First-principles data

Task: estimate the GGA-PBEsol result for a neutral cobalt-on-gallium antisite defect (Co_Ga) in AlCo₂GaNi₂Ti₂ [#115] (32-atom cell, from the pure elements).
Answer: energy of formation 1.54 eV